Computed values

- (100) ThCr2Si2-type Fe2HoSi2 surface (I4/mmm, no. 139), 3.9-Å-thick slab: PBEsol largest single-site spin moment (m_max) 3.489 μ_B
- CaLiN (P42/mmc, no. 131), neutral nitrogen vacancy, 24-atom host supercell: r2SCAN largest single-site spin moment (m_max) 0.026 μ_B